Calculated properties

As1 H2 Ni1 Sr1 (P6̄m2)
functional: r2SCAN
theoretical band gap: 0.00 eV